Calculated properties

DFT-PBEsol run on HfSiC2 (11-20) surface (R3m), t_film = 8.2 Å finished: IP = 3.84 eV
RPBE run on Li2TaNbO6 (R-3) (remark: doubtful) finished: orientationally averaged effective hole mass (harmonic average) = 1.843 mₑ
DFT-r2SCAN run on PtRuPd2Ni2Si3 (Amm2) finished: N(E) within ~0.4 eV of EF = 0.424 states/eV per atom
DFT-PBE run on Cu2HgZn (Pmmm), (110) surface, 6.4 Å film finished: work function = 4.62 eV
DFT-PBE run on ordered Sn0.125Ge0.125Si0.75 (P-42m) finished: cell length a = 5.649 angstrom, c-axis lattice parameter = 5.658 angstrom
PBE+D3(BJ) run on MoVS4 (P-6m2), neutral V vacancy, 24-atom cell, from the pure elements finished: formation enthalpy = 5.34 eV
DFT-PBEsol run on hexagonal germanium dioxide (0001) surface, t_film = 9.5 Å finished: IP = 8.23 eV
DFT-PBE run on InGaN2 (Pmc21), (010) surface, 17.7 Å film finished: electron affinity (EA) = 4.69 eV
PBE0@PBE run on Ga2Al3P3As2 (Imm2), (100) surface, 7.9 Å film finished: IP = 6.23 eV
DFT-r2SCAN run on Ga4TeSeS2 (Pm) finished: computed Eg = 1.61 eV
r²SCAN+rVV10 run on CoRu (110) surface (P4/mmm), t_film = 10.8 Å (remark: doubtful) finished: work function = 4.70 eV
DFT-r2SCAN run on InGa4AlP6 (P3m1), neutral missing Ga atom (site 2 of 4), periodic cell with 36 atoms finished: max. atomic spin moment ms = 0.317 Bohr magnetons
PET-OMat-S (machine-learned potential) run on Zr3N2 (R-3c) finished: cell volume per atom = 14.5 Å3/atom
DFT-PBEsol run on L12 Ni3Fe finished: net magnetization = 1.19 μ_B/atom [observed: saturation moment per atom = 1.2 μB (Cu3Au type, 0 K, ordered state)]
DFT (LDA) run on VSe2 (P-3m1), Cl substituting for Se, 1 in 18 (remark: doubtful: it includes the strain energy of another functional's geometry) finished: substitutional energy = -1.36 eV
DFT-PBEsol run on LiSiNO (Pca21) finished: cell volume per atom = 9.8 Å3/atom
DFT-PBEsol run on Sn3SeTe2 (P-3m1) finished: cell volume per atom = 29.4 Å3/atom
PW91 run on aluminum antimonide (110) surface (F-43m), t_film = 6.6 Å finished: electron affinity (EA) = 4.87 eV [observed: electron affinity = 3.6 eV (single crystal, (110) face, 300 K)]
DFT-PBEsol run on LiHg2Bi (Fm-3m), neutral missing Li atom, relative to the pure elements, supercell of 32 atoms finished: formation enthalpy = 1.12 eV
DFT-PBEsol run on GaAl4, (001) film, about 12 Å thick ({311} on the underlying cubic axes), with Tl for the outermost Al finished: work function = 3.70 eV
DFT-PBEsol run on TaNbO5 (P2_1/m) finished: cell volume per atom = 13.8 Å3/atom
r²SCAN+rVV10 run on ordered MoS1.5Se0.5 (P2_1/m) finished: cell volume per atom = 18.8 Å3/atom
PBE+rVV10L run on BiSbTe3 (R3m), sheet, 2 layers (remark: doubtful) finished: electron affinity (EA) = 4.44 eV
PBE+D3(BJ) run on Al2SeS (R3m), sheet, 2 layers finished: ⟨dNN⟩ = 2.385 angstrom, out-of-plane distance between the outermost atoms = 12.83 angstrom, avg. interlayer spacing = 8.005 angstrom